Calculated properties

## CrGa<sub>2</sub>Ru<sub>4</sub>Sc (P4/mmm, #123)
r2SCAN meta-GGA results
K<sub>0</sub>: 221 GPa

## Ba<sub>2</sub>Mg<sub>12</sub>Si<sub>7</sub> (P-3, #147)
r2SCAN meta-GGA results
K<sub>0</sub>: 53 GPa

## Ag<sub>2</sub>GeO<sub>3</sub> (P2<sub>1</sub>2<sub>1</sub>2<sub>1</sub>, #19)
r2SCAN meta-GGA results
K<sub>0</sub>: 89 GPa

## SrCo3P2 (C2/m)
r2SCAN meta-GGA results
K<sub>0</sub>: 91 GPa

## BaMg<sub>2</sub>Sr<sub>2</sub> (P4/mbm, #127)
r2SCAN meta-GGA results
K<sub>0</sub>: 16 GPa

## LiRhGa2 (Fm-3m)
r2SCAN meta-GGA results
K<sub>0</sub>: 126 GPa

## Ag<sub>3</sub>HfSc<sub>3</sub>Se<sub>8</sub> (R-3m, #166)
r2SCAN meta-GGA results
K<sub>0</sub>: 58 GPa

## BaCo<sub>2</sub>O<sub>7</sub>Si<sub>2</sub> (C2/c, #15)
r2SCAN+U results
K<sub>0</sub>: 66 GPa

## CoGa<sub>3</sub>Sm<sub>8</sub> (P6<sub>3</sub>mc, #186)
r2SCAN meta-GGA results
K<sub>0</sub>: 51 GPa

## CoRuZr<sub>2</sub> (P4/mmm, #123)
r2SCAN meta-GGA results
K<sub>0</sub>: 161 GPa

## Fe<sub>3</sub>Si<sub>2</sub>Sr (P6<sub>3</sub>/mmc, #194)
r2SCAN meta-GGA results
K<sub>0</sub>: 92 GPa

## Ca<sub>3</sub>Cu<sub>2</sub>P<sub>4</sub>Zn<sub>2</sub> (P-3m1, #164)
r2SCAN meta-GGA results
K<sub>0</sub>: 78 GPa

## Ge<sub>2</sub>MgRh<sub>2</sub>Y (P-3m1, #164)
r2SCAN meta-GGA results
K<sub>0</sub>: 116 GPa

## La<sub>2</sub>O<sub>5</sub>Te (P2<sub>1</sub>/c, #14)
r2SCAN meta-GGA results
K<sub>0</sub>: 99 GPa

## Cr<sub>2</sub>MnO<sub>8</sub>W (Cmmm, #65)
r2SCAN+U results
K<sub>0</sub>: 230 GPa

## PS<sub>2</sub> (P2<sub>1</sub>, #4)
r2SCAN+rVV10 results
K<sub>0</sub>: 15 GPa

## NbO<sub>3</sub>Tl (R-3, #148)
r2SCAN+rVV10 results
K<sub>0</sub>: 50 GPa

## BaIn<sub>4</sub>LaRh<sub>2</sub> (Amm2, #38)
r2SCAN meta-GGA results
K<sub>0</sub>: 63 GPa

## K<sub>4</sub>Er(P<sub>3</sub>O<sub>9</sub>)<sub>2</sub>Cl·3H<sub>2</sub>O (P6<sub>3</sub>/m, #176)
r2SCAN meta-GGA results
K<sub>0</sub>: 28 GPa

## FeTi3S6 (P-31c)
r2SCAN meta-GGA results
K<sub>0</sub>: 72 GPa

## SnTe (Pnma, #62)
r2SCAN+rVV10 results
K<sub>0</sub>: 26 GPa
observed: SnTe (cubic, Fm-3m): bulk modulus = 43.5 GPa (300 K)

## Al<sub>6</sub>PtRh<sub>5</sub> (Cmmm, #65)
r2SCAN meta-GGA results
K<sub>0</sub>: 212 GPa

## Ca<sub>2</sub>Ge<sub>2</sub>OSc<sub>2</sub> (I4/mmm, #139)
r2SCAN meta-GGA results
K<sub>0</sub>: 74 GPa

## SrCa3Se4 (Cmmm)
r2SCAN+rVV10 results
K<sub>0</sub>: 52 GPa